* a bilayer of boron phosphide on MoSSe (S-Mo-Se from the bottom) midway between AbA Ba and AbA Cb stacking, sites lettered from the bottom, anions in capitals, strained to a common lattice: r2SCAN+rVV10 (remark: not checked against measurements) E − E(AbA Ba) -3.60 meV per unit cell, interlayer separation measured between the facing planes of atoms 3.604 Å, ΔV (top vacuum − bottom vacuum) 863.5 mV